Calculated properties

Within r²SCAN+U, FeTi<sub>2</sub>O<sub>5</sub> (No. 63) is found to have an average phonon frequency of the Fe atoms of 200 1/cm, an average phonon frequency of the Ti atoms of 313 1/cm and an average phonon frequency of the O atoms of 431 1/cm.